DFT results

According to r2SCAN+rVV10, F24In7Ta4 [P-1] has a calculated E_gap of 0.0 eV.

According to r2SCAN, BO9Sm3W [P6_3] has a hydrostatic piezoelectric charge coefficient of 3.2 pC/N, a minimum principal piezoelectric strain coefficient for a field along the polar axis of 0.8 pC/N, a maximum shear piezoelectric coefficient of 9.1 pC/N and a max. thickness-shear k² of 3.8 %.